First-principles data

A sheet of AlCl3 was studied in WC, where its theoretical bandgap equals 5.58 eV.

Within PBE+D3(BJ), monoclinic TiPtS4 (P2/m) is found to have a theoretical bandgap of 0.27 eV.